Calculated properties

[rev-vdW-DF2] elementary step BC* → C* + B* over the aluminum-terminated (100) facet of RuAl: TS B···C distance (bond cleavage) = 2.18 Å, ν‡ (magnitude of the imaginary frequency, fixed slab) = 310 cm-1, net charge on the adsorbate at the saddle point (Bader partitioning) = -3.27 e, ZPE difference between transition state and initial state = -0.06 eV